Calculated properties

KSnBi [P63mc]; r2SCAN+rVV10; energy above the hull (EAH): 0.0 meV per atom; atomisation energy per atom: 2.66 eV/atom; calculated density: 5.38 g/cc; formation energy with SOC: -0.336 eV/atom
SrYMg2 [P4/mmm]; r2SCAN; formation energy from the elements: -0.03 eV/atom